DFT results

r2SCAN run on Ca4Sn2S3O5 (Pm) finished: V/N = 17.5 Å³ per atom
HSE06 run on NbW5Mo (Fmm2), +1.5% biaxial strain in the (001) plane finished: mean density of states in a window of roughly ±0.2 eV centred on E_F = 0.331 states/eV per atom, strain energy = 11.10 meV per atom, average in-plane stress (tensile positive) = 7.250 GPa
PBEsol run on FeCo6Ga3 (P2_1/m), uniaxial strain ∥ [100]: +1.5% finished: V/N = 11.3 Å³ per atom
rVV10 run on C6H2Br4 (P2_1/c), cell parameters taken from C6H2Cl4 finished: m_e* = 1.75 m₀
PBEsol run on La3FeAl2O9 (Cmmm), uniaxial strain ∥ [010]: -1.6% finished: mean density of states in a window of roughly ±0.4 eV centred on E_F = 0.216 states/eV per atom, DOS spin polarization near E_F = -79.30 %, maximum spin magnetic moment on a single atom = 1.058 μB
HSE06 run on Nb2Mn (I4/mmm) (remark: without LO-TO splitting) finished: highest optical phonon frequency at Γ = 287 cm-1
SevenNet-l3i5 (machine-learned potential) run on LaPtSbO6 (P312) finished: minimum optical phonon frequency ω_min at the Γ point (imaginary modes negative) = 100.8 cm-1
PBEsol run on ZrIrCuAl (P4_2/mmc) finished: power reflection coefficient at 589 nm = 56.21 %, n(589 nm) = 2.827, k at 589 nm = 3.343, n(193 nm) = 1.558, k at 193 nm = 2.520
r2SCAN run on MnAu6Zn (C2/m) finished: mean density of states in a window of roughly ±0.2 eV centred on E_F = 0.334 states/eV per atom, DOS spin polarization near E_F = -19.95 %, maximum spin magnetic moment on a single atom = 4.201 μB
PBEsol run on MnNi2Al3 (P4/mmm) finished: enthalpy of formation = -0.53 eV atom⁻¹
vdW-DF3-opt2 run on CrW3C2N2 (P-6m2) finished: V/N = 9.8 Å³ per atom
PBEsol run on Ba2LuWO6 (Fm-3m) finished: enthalpy of formation = -2.99 eV atom⁻¹
r2SCAN run on In4Al2P5As (P3m1), +1.6% biaxial strain parallel to (0001), zero out-of-plane strain finished: calculated bandgap = 1.13 eV
PET-MAD-S 1.6 (machine-learned potential) run on Cs2Li4Ac2BiSb3 (Cm) finished: enthalpy of formation = -0.92 eV atom⁻¹
PET-OMat-S (machine-learned potential) run on ordered Hg0.75Zn0.25Se0.5Te0.5 (R3m) finished: minimum optical phonon frequency ω_min at the Γ point (imaginary modes negative) = 18.76 cm-1
B3PW91 run on SnO (Pmn21) finished: calculated direct gap E_g,dir = 3.228 eV [measured: SnO (P4/nmm): smallest direct gap 2.27 eV]
r2SCAN run on V2CoAl (Immm) finished: density = 6.324 g/cm3, mean NN distance = 2.463 Å, lattice constant a = 2.898 Å, lattice constant b = 3.977 Å, unit-cell edge length c = 8.558 Å, average distance from the Al site to its 14 nearest neighbors = 2.692 Å
HSE06 run on CsHg (P-1) finished: enthalpy of formation = -0.22 eV atom⁻¹
r²SCAN+D3(BJ) run on ordered LaInO2I1.5Br0.5 (I4mm) finished: V/N = 23.8 Å³ per atom
r²SCAN+rVV10 run on Mo4SnS6Se4 (P3m1), pressurized to 0.5 GPa finished: mean density of states in a window of roughly ±0.4 eV centred on E_F = 0.440 states/eV per atom
r²SCAN0 run on AuCuBr6 (R-3) (remark: doubtful) finished: calculated bandgap = 0.98 eV
HSE06 run on Mo2RhAl (P4/mmm) finished: V/N = 14.6 Å³ per atom
PBEsol run on KCd2Hg2As3 (R-3m) finished: V/N = 26.2 Å³ per atom
vdW-DF3-opt2 run on Sc6O3N2 (C2/m) finished: mean density of states in a window of roughly ±0.4 eV centred on E_F = 0.365 states/eV per atom